Computed values

| Formula | System | Functional | Remark | Result |
|---|---|---|---|---|
| the aqueous cleavage of the Si-H bond of SiF3-H by HF2⁻ with NH4⁺ | 3 further explicit waters, etchant at 1 mol/L, its parts already together, associative path | r²SCAN-D4/SMD//B3LYP-D4 | this method missed its lab check | Gibbs energy of the fourth intermediate relative to the separated reactants (adduct, 25 °C) -18.6 kJ/mol; Gibbs energy of the fifth transition state relative to the separated reactants (Si-H breaks and H transfer, 25 °C) -14.8 kJ/mol; Gibbs energy of the product complex relative to the separated reactants (25 °C) -129.4 kJ/mol |
| hydrolytic Si–N scission by the acid H3O⁺(aq) in a Si(NH2)2(OH)-NHSiH3 cluster representing silicon nitride | microsolvated by 4 extra waters, 1 mol/L etchant, associative route | PBE0-D3(BJ)/SMD//B3LYP-D4 | this method missed its lab check | Gibbs energy of the fourth intermediate relative to the separated reactants (adduct, 25 °C) -31.5 kJ/mol; Gibbs energy of the fifth transition state relative to the separated reactants (3 H transfers, 25 °C) -11.4 kJ/mol; Gibbs energy of the fifth intermediate relative to the separated reactants (adduct, 25 °C) -71.0 kJ/mol; Gibbs energy of the sixth transition state relative to the separated reactants (Si-N breaks, 25 °C) -42.9 kJ/mol; Gibbs energy of the product complex relative to the separated reactants (25 °C) -107.5 kJ/mol |